DFT-PBE predicts that a (11-20)-oriented surface of rhombohedral PtCoOSe (space group R3m) (4.7 Å film) has a calculated E_gap of 0.0 eV. DFT (LDA) predicts that Sn-site Ga (Ga_{Sn}) in tetragonal Si2GeSn (space group P-4m2) (under +2% of biaxial strain in the (001) plane, 1 in 8) has a calculated ε(lowest unoccupied) − ε(highest occupied) of 0.000 eV. DFT-PBEsol gives rock-salt zinc oxide a cell parameter a of 4.265 angstrom, a volumetric mass density of 6.967 g/cm^3, a ⟨dNN⟩ of 2.132 angstrom and an average bond length from Zn to its 6 closest atoms of 2.132 angstrom. In experiments on it, a = 4.28 Å (rock salt, high-pressure allotrope) and the density is 6.91 g/cm³ (rock salt). SevenNet-0 (machine-learned potential) predicts that a (11-20)-oriented surface of hexagonal NaNbO2 (space group P63/mmc) (4.5 Å film) has a surface energy γ of 1.4 J m-2. LAK gives a neutral missing Ge atom (v_{Ge}) in cubic germanium nitride (Ge3N4) (space group I-43d) (28-atom cell) a total magnetization of the cell of 4 Bohr magnetons and a largest on-site spin moment of 0.587 Bohr magnetons. MACE-MPA-0 (machine-learned potential) predicts that orthorhombic CdAl2S2O2 (space group Imma) has a volume of 14 Å3/atom. HSE06@PBE gives tetragonal Cs2HgO2 (space group I4/mmm) a calculated E_gap of 3.6 eV. DFT-PBEsol gives a (11-20)-oriented surface of trigonal PdPtSbI (space group P3m1) (8.5 Å film) (remark: doubtful: it includes the strain energy of another functional's geometry) a surface energy γ of 0.5 J m-2. DFT-PBEsol predicts that a (110) film of Co2Pd (about 7 Å thick ({100} on the underlying cubic axes), with Ag for the outermost Pd) has a ⟨dNN⟩ of 2.400 angstrom, a vertical height h between the lowest and highest atoms of 6.038 angstrom and a substituent–host nearest-neighbor distance in the film of 2.719 angstrom. DFT-PBE predicts that a (10-10)-oriented surface of trigonal AuCuSb2 (space group P-3m1) (7.5 Å film) has a mean density of states in a window of roughly ±0.2 eV centred on EF of 0.291 states/eV per atom. PBE+U predicts that rhombohedral SbCrO3 (space group R32) has a largest on-site spin moment of 3.006 Bohr magnetons. DFT-PBE predicts that a (010)-oriented surface of monoclinic hafnia (space group P21/c) (5.2 Å film) has an ionization potential (IP) of 3.9 eV. PBE0@PBE predicts that C-site Ge (Ge_{C}) in trigonal carbon dioxide (CO2) (space group P3121) (1 in 9) has a calculated largest Eg near the Fermi energy of 8.323 eV and a calculated ε(lowest unoccupied) − ε(highest occupied) of 8.323 eV. DFT-PBEsol predicts that a sheet of MoW3S8 has a formation energy per atom of -0.9 eV per atom. BLYP+D3(BJ) gives triclinic Al5SbP2As2 (space group P1) (remark: doubtful: it includes the strain energy of another functional's geometry) a formation energy per atom of -0.6 eV per atom. r2SCAN+D3(BJ)-ATM predicts that rock-salt sodium hydride has a mean clamped-ion dielectric constant of 2.886.